Calculated properties

crystal, system, theory, remark, "log10 of the reaction probability per collision from the gas (300 °C, if the layer doesn't block it)"
the reaction N2H4* → NH2NH* + H* on Mo(321) precovered with 3.6 N(CH3)2 per nm², 1.11 nm² cell, harmonic transition-state theory on optB88-vdW//rev-vdW-DF2, the same calculation in rev-vdW-DF2 missed its lab check on clean surfaces' barriers; any barrier to entering the layer is left out, 0.0
reaction Ru(CH2CHCHCH2)(PhEt)* → Ru(cyclo[C(CHCH3)CHCHCHCHCH])(CH2CHCHCH2)* + H* on Ru(0001) precovered with 7.5 NH per nm², "1.59 nm² cell, PhEt: ethylbenzene", harmonic transition-state theory on rev-vdW-DF2, "this method missed its lab check on clean surfaces' barriers; the layer has a lower arrangement that the search missed; may be too fast, as any rise to the separated fragments isn't counted", 0.0